Calculated properties

Calculations on IrCoGe₂(110) surface in P4/mmm (8.2 Å thick) with vdW-DF2 yield a N(E) within ~0.2 eV of EF of 0.694 states/eV per atom and a largest on-site spin moment of 0.000 μB.
With GGA-PBEsol, we obtain for CrFeCo₂(100) surface in I-4m2 (6.9 Å thick) (remark: doubtful) a N(E) within ~0.2 eV of EF of 1.233 states/eV per atom, a spin polarisation near the Fermi level of -40.61 % and a largest on-site spin moment of 2.672 μB.
Calculations on the (110) surface of Pd4Te in P-421c (15.2 Å film) with HISS yield a N(E) within ~0.2 eV of EF of 0.467 states/eV per atom.
With LDA, we obtain for YScPd₄Sn₂(11-20) surface in R-3m (11.6 Å thick) a N(E) within ~0.2 eV of EF of 0.489 states/eV per atom.
With HSE06, we obtain for NiCu₂Al(11-20) surface in R3m (5.2 Å thick) a N(E) within ~0.2 eV of EF of 0.375 states/eV per atom.
Calculations on the (11-20) surface of CaScB4 in P6/mmm (7.9 Å film) with LDA yield a N(E) within ~0.2 eV of EF of 0.353 states/eV per atom.
Calculations on the (11-20) surface of TaW2MoN4 in P-6m2 (4.3 Å film) with HSEsol+SOC yield a N(E) within ~0.2 eV of EF of 0.317 states/eV per atom.
Calculations on Ta₂Nb₅(10-11) surface in R-3m (7.9 Å thick) with LDA yield a N(E) within ~0.2 eV of EF of 1.307 states/eV per atom.